Computed values

At the CCSD(T)//ωB97X-D3(BJ) level, the gas-phase dissociative electron attachment e⁻ + Ni(OMe)2 → Ni(OMe) + OCH3⁻ (remark: not checked against measurements; spin-contaminated) shows a thermodynamic threshold (T = 0 K) of 2.39 eV. At the PBE0-D3(BJ)//ωB97X-D3(BJ) level, the gas-phase dissociative ionization e⁻ + GeH2Et → GeH2⁺ (as loosely held pieces) + C2H5 + 2 e⁻ (remark: not checked against measurements) shows a thermodynamic threshold (T = 0 K) of 10.85 eV. At the PBE0-D3(BJ)//ωB97X-D3(BJ) level, dissociative electron capture by gaseous MoOF to give MoF⁻ and atomic oxygen (remark: not checked against measurements; a ground state's spin is unsure) shows a thermodynamic threshold (T = 0 K) of 5.58 eV. According to r2SCAN-D4//ωB97X-D3(BJ), the gas-phase dissociative electron attachment e⁻ + Zr(NEt2) → Zr + NEt2⁻ (remark: not checked against measurements; a ground state's spin is unsure; an atom's spin-orbit lowering may be too small) has a thermodynamic threshold (T = 0 K) of 2.76 eV. According to ωB97M-V//ωB97X-D3(BJ), the gas-phase dissociative electron attachment e⁻ + Zr(CH2Ph)Cl3 → ZrCl3 + CH2Ph⁻ (remark: not checked against measurements) has a thermodynamic threshold (T = 0 K) of 1.84 eV. At the r2SCAN-D4//ωB97X-D3(BJ) level, the gas-phase dissociative ionization e⁻ + 1,4-C6H4F2 → C6H4F⁺ (SMILES Fc1cc[c]cc1) + F + 2 e⁻ (parent molecule: 1,4-difluorobenzene) shows a thermodynamic threshold (T = 0 K) of 13.90 eV. At the B2GP-PLYP-D3(BJ)//ωB97X-D3(BJ) level, the gas-phase dissociative ionization e⁻ + Zr(NMe2)2(OH)2 → Zr(NMe2)2(OH) + OH⁺ + 2 e⁻ (remark: not checked against measurements) shows a thermodynamic threshold (T = 0 K) of 18.37 eV. At the B2GP-PLYP-D3(BJ)//ωB97X-D3(BJ) level, electron-impact cracking of TaCl4(O2CH) gas to TaCl3(O2CH)⁺ + Cl + 2e⁻ (remark: not checked against measurements) shows a thermodynamic threshold (T = 0 K) of 10.86 eV. According to ωB97M-V//ωB97X-D3(BJ), the gas-phase EI fragmentation Rh(OAc)2 + e⁻ → [OAc]⁺ (rearrangement ion) + Rh(OAc) + 2e⁻ (remark: not checked against measurements) has a thermodynamic threshold (T = 0 K) of 11.65 eV. According to r2SCAN-D4//ωB97X-D3(BJ), the electron-induced loss of a singly charged hydrogen cation from gas-phase CH2BrI leaving neutral CHBrI and 2 free electrons has a thermodynamic threshold (T = 0 K) of 17.48 eV. At the B2GP-PLYP-D3(BJ)//ωB97X-D3(BJ) level, dissociative electron capture by gaseous BH2(SiH3) to give BH(SiH3)⁻ and atomic hydrogen (remark: not checked against measurements) shows a thermodynamic threshold (T = 0 K) of 3.34 eV. According to r2SCAN-D4//ωB97X-D3(BJ), the gas-phase ion-pair formation e⁻ + Mo(O)EtCl → MoEtCl⁺ + O⁻ + e⁻ (remark: not checked against measurements; a ground state's spin is unsure) has a thermodynamic threshold (T = 0 K) of 12.43 eV.